Task: estimate the r²SCAN result for the (110) surface of Rh8Al in I4/mmm (17.0 Å film).
Answer: work function φ 4.95 eV

Task: estimate the LDA result for As substituting for Se (next to 1 Ti and 2 Zr) in ZrTiSe4 in P2/m (1 in 16).
Answer: electronic density of states near the Fermi level (within about 0.4 eV) 0.280 states/eV per atom